Computed values

DD-PBE0 on HSE06 geometries predicts that Ir on Si's site in alpha-quartz SiO2 (P3221) (charge -3, spin 1, about C1 symmetry, nucleus: O with 2 Si at 1.58 to 1.68 Å, 3.23 Å from the atom with the most spin) (remark: the ground state is unsure) has a ¹⁷O hyperfine coupling (A_xx + A_yy + A_zz)/3 of -7.70 MHz, a uniaxial hyperfine constant b of the oxygen-17 nucleus (A∥ = a + 2b) of -1.13 MHz, a ¹⁷O quadrupole coupling constant of -5.38 MHz and a net spin within the atom's Voronoi cell of 0.019 electrons.